With ωB97M-V/SMD//B3LYP-D4, we obtain for the cleavage of the Si-N bond in Si(NHSiH₃)(NH₂)₂-NHSiH₃ (a Si3N4 model cluster) by aqueous F⁻ (3 extra explicit H2O, [etchant] = 1 M, associative pathway) (remark: this method missed its lab check; the change with temperature is unreliable; ωB97M-V's Si-N barriers are far below those from measured etch rates) a Gibbs free energy of activation ΔG‡ at 80 °C for the greatest climb from the reactants or any previously reached minimum of 91.7 kJ/mol and a log10(k_Eyring/s⁻¹) per bond at 80 °C with 1 mol/L etchant of -0.7.
With PBEsol ΔSCF on r2SCAN+rVV10 geometries, we obtain for a Sn atom (bonded to O of the surface) of reacted SnCl4 (split into Cl3Sn (on O and Ru) and Cl (on Ru)) on O-precovered Ru(0001) (0.25 ML, hcp sites, 2×2) (at a coverage of 0.99/nm²) (remark: its lab check passed, but had no case like this; its calibration, in a metal, may not carry over; other products may be lower) a Sn 3d5/2 core-level binding energy relative to EF (calibrated against one experimental peak) of 486.42 eV.